Computed values

[DFT-PBEsol] tetragonal CSi3 in No. 115: lowest optical phonon at the zone centre (negative if imaginary) = 178.9 cm⁻¹